## low-density a-InGaZnO4 model with ρ = 5.24 g·cm⁻³, O vacancy holding one H (charge 0; as H on metal; the missing O was bonded to 1 Ga and 2 Zn; nearest metals Ga at 1.8 Å, Zn at 1.9 Å, Zn at 2.1 Å, Zn at 2.8 Å and Zn at 3.8 Å)
HSE06 results
remark: not checked against measurements; a learned potential made the glass; it may ionize in a larger cell
relative energy referenced to the average of the two adjacent charge states (if positive, not stable at any Fermi level): 0.79 eV